Computed values

## β-trisilicon tetranitride, C_Si, charge -1, spin 1/2, about C1 symmetry, nucleus: N with 1 C at 1.44 Å and 2 Si at 1.75 to 1.76 Å, 1.44 Å from the atom with the most spin
r2SCAN on HSE06 geometries results
remark: this charge is never the stable one; in a test radical the isotropic part was over 25% off the all-electron value
isotropic part of the nitrogen-14 hyperfine tensor: -1.62 MHz
axial part b of the ¹⁴N hyperfine interaction (A∥ = a_iso + 2b): 2.54 MHz